Calculated properties

[r2SCAN+rVV10] H-terminated Si(100)-(2×1) (one H per dimer atom), etch step (*O)(*Si)(*SiH)SiF + HF(g) + H2O(g) → (*Si)(*SiH)SiF2···*OH + H2O(g) (HF adding across the Si-O back bond, with H2O as the proton's relay; O inserted in one of its back bonds), A_cell = 1.18 nm² (remark: its k-points omit Γ, so the gap may be too wide): energy of the highest occupied state of the initial slab, referenced to vacuum = -5.55 eV, slab conduction band minimum (CBM) including surface states, relative to vacuum, before reaction = -3.70 eV, highest occupied orbital energy ε_HOMO of the slab relative to E_vac (post-step, any volatile product removed) = -5.56 eV
[r2SCAN+rVV10] low-cristobalite SiO2(101) carrying 4.9 single (Q³) SiOH groups per 100 Å², reaction O-SiHMe2* + H → O-SiMe2* + H2 (hydrogen abstraction by a radical; following O-H* + SiH2Me2 → O-SiHMe2* + H2; the grafted Si is bonded to one O of the surface), A_cell = 1.63 nm²: energy of the slab's highest occupied state with respect to vacuum prior to reaction = -7.60 eV, lowest unoccupied orbital energy of the unreacted slab on the vacuum scale = -1.40 eV, highest occupied orbital energy E_HOMO of the reacted slab (vacuum level at zero, any gaseous product desorbed) = -4.93 eV, vacuum-referenced LUMO level of the slab after the step and desorption of any gaseous product = -2.45 eV